First-principles data

VPdNi$_{2}$Ge$_{2}$ (P4mm), at 10 GPa / DFT (LDA) / volume per atom 12.3 Å³ per atom
IrSbP (P2$_{1}$/c), -1.5% biaxial strain in the (001) plane / SevenNet-0 (machine-learned potential) / volume per atom 19.0 Å³ per atom
marcasite-type iron diselenide (Pnnm), at 2 GPa / DFT (r2SCAN) / theoretical smallest direct gap 1.347 eV
VTe2 (P-6m2), -1% biaxial strain in the (0001) plane / SOGGA / largest local magnetic moment (spin contribution) 0.901 Bohr magnetons